Simulation summary

* tetragonal Ca6TaO8 (I4/mmm): HISS density of states N(E) averaged over approximately E_F ± 0.4 eV 0.281 states/eV per atom
* LaCoSb2 (P4/nmm), (100) surface, 6.5 Å film: PET-OMat-S (machine-learned potential) E_surf 0.8 J/m^2
* YRhNiB2C (I-4m2), neutral C interstitial, 30-atom cell, from the pure elements: vdW-DF2 (remark: doubtful: it includes the strain energy of another functional's geometry) defect formation enthalpy ΔH_f 3.1 eV
* rhombohedral Zn5Se3Te2 (R3m), neutral antisite selenium on the tellurium sublattice (Se_Te) (site 1 of 2), calculated in a cell of 40 atoms: r²SCAN calculated largest E_g near the Fermi energy 1.011 eV, calculated highest occupied to lowest unoccupied eigenvalue gap 1.011 eV